DFT results

Hg2Sb2O7 pyrochlore was studied in DFT (r2SCAN), where its calculated lowest direct energy gap with spin–orbit effects equals 0.56 eV.
Tl3TaSe4 (space group #217) was studied in r2SCAN+rVV10, where its calculated lowest direct energy gap with spin–orbit effects equals 2.10 eV.
Within r2SCAN+rVV10, YAlTe3 (space group #40) is found to have a calculated lowest direct energy gap with spin–orbit effects of 1.15 eV.
Ag2HgSiTe2Se2 (space group #42) was studied in r2SCAN+rVV10, where its calculated lowest direct energy gap with spin–orbit effects equals 0.23 eV.
HgSnS (space group #156) was studied in r2SCAN+rVV10, where its calculated lowest direct energy gap with spin–orbit effects equals 1.25 eV.
Sr3Y2UP6 (space group C2/m) was studied in r2SCAN+rVV10, where its calculated lowest direct energy gap with spin–orbit effects equals 0.77 eV.
Cu2ZnSnSe3S (space group #1) was studied in DFT (r2SCAN), where its calculated lowest direct energy gap with spin–orbit effects equals 0.17 eV. When Cu2ZnSn(S0.25Se0.75)4 (alloy, kesterite, I-4) is measured, the optical gap is 1.1 eV (film, solar cell absorber, S/(S+Se) ratio by EDS, external quantum efficiency).
Within DFT (r2SCAN), InGaSnO5 (space group P2/m) is found to have a calculated lowest direct energy gap with spin–orbit effects of 2.21 eV.